* OH coadsorbed with EtCp on Rh(211) (EtCp preadsorbed at 1.7 nm⁻²), surface cell area 1.78 nm²: rev-vdW-DF2 nearest surface Rh distance from adsorbate O 2.08 angstrom, r(O–H) within the adsorbate 0.98 angstrom
* MgSiO$_{3}$ (amorphous), reaction Si-O + HBr → Si-Br + H-O of one molecule with one Si-O bond, at one 1.64 Å bond chosen for a low-energy saddle point, where the Si under attack has 4 O neighbours and the leaving O has 1 Si and 2 Mg, its other bonds lying at 116° and 134° to this one: r2SCAN+rVV10 (remark: barely checked against measurements; a learned potential made the glass; other bonds change too; probably about 0.2 eV too low, to judge by coupled cluster on molecules; the search is unsure in glasses with a metal; the highest of 2 saddles; a higher saddle may lie on the way) energy of the transition state with respect to the separated reactants (free molecule and glass) 1.06 eV
* amorphous In-Ga-Zn-O (In:Ga:Zn = 1:2:1), O atom (bonded to 2 Ga and 1 Zn; 2.74 Å from the defect) at an O vacancy (charge 0; the missing O was bonded to 2 Ga and 1 Zn; nearest metals Ga at 1.6 Å, Ga at 1.9 Å, Zn at 2.6 Å, Ga at 3.0 Å and Ga at 3.1 Å): r2SCAN meta-GGA (remark: such values missed their lab check; a learned potential made the glass) nuclear quadrupole coupling constant C_Q of ¹⁷O 5.70 MHz, asymmetry parameter of the nuclear quadrupole interaction 0.34
* protolytic elimination of HBr from BBr$_{2}$NH$_{2}$ + NH$_{3}$ to form BBr(NH$_{2}$)$_{2}$ in the gas phase: transition-state theory with Eckart tunneling on r2SCAN-D4//ωB97X-D3(BJ) (remark: the same calculation in ωB97M-V missed its lab check on rates) log10 k at 100 °C (high-pressure limit, k in cm³ molecule⁻¹ s⁻¹) -14.4, log10 k at 200 °C (high-pressure limit, k in cm³ molecule⁻¹ s⁻¹) -14.2, log10 k at 300 °C (high-pressure limit, k in cm³ molecule⁻¹ s⁻¹) -14.0, log10 k at 400 °C (high-pressure limit, k in cm³ molecule⁻¹ s⁻¹) -13.8